Calculated properties

We ran one-shot HSE06 on r²SCAN+rVV10 orbitals and geometries on a free-standing (-111) film of 8 cation layers cut from monoclinic (P21/c) ZrO2 (bare) (remark: not checked against measurements; the k-mesh can miss a band edge) and found that its ionisation energy (mean of both faces) is 7.60 eV, its electron affinity (mean of both faces) is 2.55 eV and its computed band gap (counting any surface states) is 5.05 eV.
We ran ωB97M-V/SMD//B3LYP-D4 on Si–Si bond scission by NH2O⁻ in water for the silicon model cluster Si(OH)3–SiH3 (associative pathway, 3 additional explicit waters, etchant concentration 1 mol/L) (remark: this method missed its lab check) and found that its electronic energy of the product complex relative to the separated reactants is -181.5 kJ/mol.
We ran DFT (LDA) on the perovskite modification of CaZrO3 ((001) epilayer with +1% biaxial strain, sp. gr. P21/m, pseudocubic a ≤ b) (remark: not checked against measurements) and found that its lattice constant a is 3.994 Å, its lattice constant b is 3.994 Å, its lattice constant c is 3.932 Å, its volume per formula unit is 62.68 Å³, its mean bond angle at the anions that join octahedra is 144.4 degrees and its largest deviation of a cell angle from 90° is 2.1 degrees.
When an O vacancy in amorphous In-Ga-Zn oxide (In:Ga:Zn = 5:1:3) is calculated with DFT-HSE06 (remark: a learned potential made the glass; not checked against measurements; the RPA puts such levels lower in energy; leaves out sites that trap nothing; some of its traps are shallow in r2SCAN, and may ionise in a larger cell), the standard deviation over sites of the transition level (+2/0) is 0.22 eV, the standard deviation over sites of the transition level (+2/0, after any downhill hop at each charge) is 0.25 eV and the standard deviation over sites of the transition level (+2/0, with both charges kept at one site) is 0.23 eV.
We ran RPBE on the Si vacancy on Si-terminated W5Si3-type W5Si3(110) (most stable rearrangement of the surface atoms found with 1×1 periodicity) (remark: not checked against measurements) and found that its effective formation energy (against the bulk, stoichiometric crystal at 300 °C) is 1.54 eV.
When gaseous [CuF]2 (name: copper monofluoride dimer) is calculated with r²SCAN-D4//ωB97X-D3(BJ) (remark: not checked against measurements), the adiabatic ionization energy is 8.80 eV, the vertical electron affinity is 2.20 eV, the adiabatic electron affinity is 2.25 eV and the anion vertical detachment energy is 2.55 eV.
When a Cl atom (bonded to 3 Mo of the surface) of reacted HCl (split into Cl (on Mo) and H (on Mo)) on bare Mo(110) surface (at a coverage of 0.89/nm²) is calculated with r²SCAN+rVV10 (remark: other products may be lower), the shortest bond length Cl-Mo (to the surface) is 2.50 Å, the longest bond length Cl-Mo (to the surface) is 2.57 Å and the height above the adsorbate-free surface's top heavy atom is 1.9 Å.
When Ru(CH3C(CH2)C(CH2)CH2)(CO)3 adsorbed on Ru/Si-terminated CsCl-type RuSi(110) is calculated with rev-vdW-DF2, the shortest bond from adsorbate Ru to surface Si is 2.43 Å, the shortest bond from adsorbate Ru to surface Ru is 2.87 Å, the shortest bond from adsorbate C to surface Ru is 2.08 Å, the longest Ru-C bond length within the adsorbate is 2.49 Å, the longest C-C bond length within the adsorbate is 1.53 Å and the longest C-O bond length within the adsorbate is 1.18 Å.
When tetragonal Ba3Rh4Ge16 (I4/mmm, tetragonal) (structure optimized with r2SCAN) is calculated with DFT-HSE06, the mean Fermi velocity is 5.04 ×10⁵ m/s.
When the CHC adlayer on the Si-terminated RhSi(011) surface (MnP-type structure, axes b < a < c) (1.58 nm² surface supercell) is calculated with rev-vdW-DF2, the work function (8.8 per nm²) is 3.77 eV, the mean Bader charge per adsorbate (8.8 per nm²) is -0.59 e, the work function (10.1 per nm²) is 3.67 eV and the mean Bader charge per adsorbate (10.1 per nm²) is -0.55 e.
When an isolated pair of neutral Cl and Rh atoms (lowest electronic state found, relative to the separate atoms) is calculated with scalar-relativistic r²SCAN (remark: not checked against measurements), the interaction energy (0.25 Å apart) is 8190.5 eV, the interaction energy (0.3 Å apart) is 5430.5 eV, the interaction energy (0.35 Å apart) is 3771.3 eV, the interaction energy (0.4 Å apart) is 2626.3 eV, the interaction energy (0.45 Å apart) is 1878.3 eV and the interaction energy (0.5 Å apart) is 1380.9 eV.
We ran DFT-r2SCAN on V_O defect in the interface region of a-ZrO2 on a-Al2O3 (at a depth of 1.1 Å in amorphous Al2O3 from interface 2, with 2 Al and 1 Zr nearest neighbors, EF = E_VBM of a-ZrO2, relative to molecular O2) (remark: one site in one model; a lower structure may be missing; not checked against measurements) and found that its formation energy (charge +2) is -0.16 eV.
We ran harmonic transition-state theory on RPBE//rev-vdW-DF2 on the elementary step Ti(NH)Cl3* → TiNCl3* + H* at the N/Ti-terminated (100) surface of TiN and found that its log10 of the forward rate constant in s⁻¹ (200 °C) is -3.7, its log10 of the forward rate constant in s⁻¹ (300 °C) is -0.9, its log10 of the forward rate constant in s⁻¹ (400 °C) is 1.1 and its log10 of the backward rate constant in s⁻¹ (300 °C, per site at unit coverages) is 6.8.
When [Ce(C2H3O2)2(H2O)6]⁺(aq) (capped square antiprismatic, doublet, ligand bound by 3 carboxyl O; ligand, in any protonation state: acetate) is calculated with B3LYP-D4/C-PCM with 12 explicit outer waters, the mean bond length from Ce to the ligand's carboxyl O is 2.609 Å, the mean bond length from Ce to water is 2.616 Å, the number of hydrogen bonds donated to the outer waters is 9 and the number of hydrogen bonds accepted from the outer waters is 10.
When the dissociation of Mo(N(CH3)2)* into Mo* and N(CH3)2* on Si-terminated Mo3Si(110) is calculated with harmonic transition-state theory on RPBE//rev-vdW-DF2, the log10 of the forward rate constant in s⁻¹ (200 °C) is 6.3, the log10 of the forward rate constant in s⁻¹ (300 °C) is 7.5, the log10 of the forward rate constant in s⁻¹ (400 °C) is 8.4 and the log10 of the backward rate constant in s⁻¹ (300 °C, per site at unit coverages) is 12.1.
We ran DFT-HSE06 on In on Zn's site next to a vacancy of Zn in wurtzite ZnO (P63mc) (in the lowest form on its migration path) (remark: a rival form or path lies close; not checked against measurements) and found that its relaxation volume (charge -1, Fermi level at the valence band top) is 5.7 Å³ and its relaxation volume (charge -1, Fermi level at the conduction band bottom) is 3.2 Å³.
When a surface Hf atom (bonded to 6 O, and to N of the adsorbate; 3.0 Å below the adsorbate-free surface's top heavy atom) beside intact adsorbed aniline on am-HfO2 with a surface OH concentration of 6.7 per nm² (at a coverage of 0.84/nm²) is calculated with r²SCAN+rVV10 (remark: one small patch, and a learned potential made the glass), the shortest bond length Hf-O is 2.05 Å, the longest bond length Hf-O is 2.29 Å and the bond length Hf-N (to the adsorbate) is 2.46 Å.
We ran transition-state theory on HSE06-D3(BJ)//r²SCAN+rVV10 on bis(ethylcyclopentadienyl)ruthenium adsorbed on a full inhibitor layer of acetylacetone (enol) (bound by Hacac → C5H7O2* + H*; 0.7 per nm²) on amorphous SiO2 film surface with an areal OH density of 4.1/nm² (1.45 nm² surface unit cell) (remark: not checked against measurements; one patch of a glass that a learned potential made; the slab has a lower form; with estimated vibrations) and found that its Arrhenius activation energy of molecular desorption (250 °C) is 1.03 eV, its log10 of the rate constant of molecular desorption in s⁻¹ (150 °C) is 5.9, its log10 of the rate constant of molecular desorption in s⁻¹ (250 °C) is 8.3 and its log10 of the rate constant of molecular desorption in s⁻¹ (350 °C) is 9.9.
When the reaction H2O(g) → OH* + H* (dissociative adsorption) at the two atoms of one dimer (bare Si and bare Si) on otherwise Cl-covered Si(001)-2×1 (2.36 nm² cell) is calculated with transition-state theory on HSE06-D3(BJ)//r²SCAN+rVV10 (remark: r2SCAN+rVV10 missed its lab check on barriers), the log10 of the rate constant of crossing the barrier in s⁻¹ (from the adsorbed state, 400 °C) is 10.2, the log10 of the rate constant of crossing the barrier in s⁻¹ (from the adsorbed state, 600 °C) is 10.8, the log10 of the rate constant of crossing the barrier in s⁻¹ (from the adsorbed state, 800 °C) is 11.2 and the log10 of the rate constant of crossing the barrier in s⁻¹ (from the adsorbed state, 1000 °C) is 11.5.
When a surface Pt atom (bonded to 9 Pt; level with the surface's top heavy atom; one of 16 alike) of bare Pt(111) surface is calculated with PBEsol ΔSCF on r²SCAN+rVV10 geometries, the core-level Pt 4f7/2 binding energy (from the Fermi level, calibrated to one measured line) is 70.71 eV and the core-level Pt 4f7/2 binding-energy shift (relative to the substrate's own line) is -0.36 eV.
We ran r²SCAN+rVV10 on a loss peak (mostly the Si-H stretch of SiH bonded to two C and Si) in the infrared difference spectrum (after less before, reacting groups only, field normal to the surface, 20 cm-1 line width) of the step C2H2(g) → C2H2* (at the two atoms of one dimer (bare Si and bare Si)) on otherwise H-covered 3C-SiC(001)-2×1 (1.5 nm² supercell) (remark: not checked against measurements; the product may have lower forms) and found that its infrared intensity lost (per cell, as that of one line of the same height) is 7.3 km/mol.
When the gas-phase ion-pair formation e⁻ + C2F5CH=CH2 → CF3CF2CHCH⁺ (rearranged) + H⁻ + e⁻ (parent molecule: 3,3,4,4,4-pentafluoro-1-butene) is calculated with PBE0-D3(BJ)//ωB97X-D3(BJ) (remark: not checked against measurements), the thermochemical threshold energy at 0 K is 12.46 eV.
We ran DFT-PBEsol on orthorhombic AuGa (Pnma, orthorhombic) (crystal structure from r2SCAN, cell edges b, a, c in order of increasing length) and found that its ballistic conductance per area (across the (001) plane) is 0.448 ×10¹⁵ S/m², its ballistic conductance per area (across the (100) plane) is 0.679 ×10¹⁵ S/m², its ballistic conductance per area (across the (010) plane) is 0.494 ×10¹⁵ S/m², its ballistic conductance per area (across the (110) plane) is 0.582 ×10¹⁵ S/m², its ballistic conductance per area (across the (101) plane) is 0.605 ×10¹⁵ S/m² and its ballistic conductance per area (across the (011) plane) is 0.503 ×10¹⁵ S/m².
When Hf0.5Zr0.5O2 in space group Pca2₁ (No. 29) (Hf16Zr16O64 SQS (one configuration), (111) film strained biaxially by +1%, collective polarization reversal with role reversal of polar and spacer layers) is calculated with r²SCAN+rVV10 (remark: not checked against measurements; another path to the same state is lower), the switching barrier is 86.4 meV per formula unit.
We ran harmonic transition-state theory on r²SCAN+rVV10//rev-vdW-DF2 on the reaction Ta((CH3)3CN)* → Ta(CH3C(CH2)(CH3)N)* + H* on Al-terminated Al3Ta(110) (remark: the same calculation in rev-vdW-DF2 missed its lab check on barriers; the barrier may be too low, as DFT didn't follow the whole path) and found that its log10 of the forward rate constant in s⁻¹ (200 °C) is 4.3, its log10 of the forward rate constant in s⁻¹ (300 °C) is 5.7, its log10 of the forward rate constant in s⁻¹ (400 °C) is 6.7 and its log10 of the backward rate constant in s⁻¹ (300 °C, per site at unit coverages) is 11.2.
We ran transition-state theory with Eckart tunneling on PW6B95-D3(BJ)//ωB97X-D3(BJ) on the gas-phase abstraction Cu(iPr-amd) + CH3 → Cu(CH3CH(CH3)NC(CH2)NCH(CH3)CH3) + CH4 (iPr-amd: N,N'-diisopropylacetamidinate) (remark: not checked against measurements) and found that its log10 of the rate constant in cm³ molecule⁻¹ s⁻¹ (100 °C, high-pressure limit) is -17.3, its log10 of the rate constant in cm³ molecule⁻¹ s⁻¹ (200 °C, high-pressure limit) is -16.7, its log10 of the rate constant in cm³ molecule⁻¹ s⁻¹ (300 °C, high-pressure limit) is -16.2 and its log10 of the rate constant in cm³ molecule⁻¹ s⁻¹ (400 °C, high-pressure limit) is -15.8.
When NiAs-type PtPb is calculated with r²SCAN + Boltzmann transport (remark: this method missed its lab check), the phonon-limited resistivity at 673 K (along a) is 28.7 μΩ cm, the phonon-limited resistivity at 673 K (along c) is 59.6 μΩ cm and the phonon-limited resistivity at 673 K (averaged over directions) is 34.7 μΩ cm.
When the N–S complex (N_i–S_N) in 2H-AlN (charge state 0) is calculated with DFT-r2SCAN, the Bader charge of Al (mean over 2 atoms 3.1 Å from the defect's centre) is 2.40 e, the Bader charge of N (mean over 2 atoms 3.2 Å from the defect's centre) is -2.39 e, the Bader charge of N (one atom 3.3 Å from the defect's centre) is -2.39 e, the Bader charge of Al (one atom 3.4 Å from the defect's centre) is 2.42 e, the Bader charge of N (mean over 2 atoms 3.9 Å from the defect's centre) is -2.38 e and the Bader charge of N (one atom 4.4 Å from the defect's centre) is -2.43 e.
When a Na substitutional on Ga (Na_Ga) in wurtzite GaN (P63mc, hexagonal) (charge -2, atom: Ga with 4 N at 1.87 to 1.97 Å, 3.2 Å from the defect) is calculated with HSE06 ΔSCF on r²SCAN geometries (remark: such values missed their lab check, which had only other elements), the core-level Ga 2p binding-energy shift (relative to the perfect crystal) is -0.98 eV.
We ran LDA on r²SCAN+rVV10 geometries on a free-standing (001)-oriented anatase TiO2 film (I41/amd, 6 cation layers thick) (2×2 surface unit cell, area 57 Å², H2O adsorbed on both sides, 1 on each) (remark: not checked against measurements; these methods wrongly put other TiO2 phases below rutile) and found that its energy relative to the bulk rutile (P42/mnm) phase and free H2O at 0 K is 214.5 meV per cation and its energy of the crystal that it was cut from relative to the bulk rutile (P42/mnm) phase is -35.8 meV per cation.
When an N atom (bonded to 1 H at 1.03 Å, 2 Si at 1.90 to 1.91 Å and 1 Ga at 2.11 Å; 4.0 Å from the defect's centre; 1.4 Å into the amorphous Si3N4 from the interface at the Ga face (0001) of GaN) at a Ga dangling bond (backed by three N) (charge +1; 1.1 Å into the GaN from the interface at the Ga face (0001) of GaN) in a stack of Si3N4 on the polar planes of GaN is calculated with HSE06 ΔSCF (remark: atoms' shifts narrowly missed their lab check; one small model of the interface; includes this model's interface dipole), the core-level N 1s binding-energy shift (relative to the mean line inside the GaN without the defect) is 2.16 eV.
We ran RPBE//r²SCAN+rVV10 on the reaction PH2C(CH3)3(g) → PHC(CH3)3* + H* (dissociative adsorption; PHC(CH3)3 goes to the In atom and H to the P atom) at two top atoms that surface each other across a trough (bare In and bare P) on clean InP(110) (1.47 nm² cell) (remark: not checked against measurements) and found that its adsorption energy before reaction (negative if bound) is -0.29 eV and its reaction energy (from the separated reactants to the product) is 0.21 eV.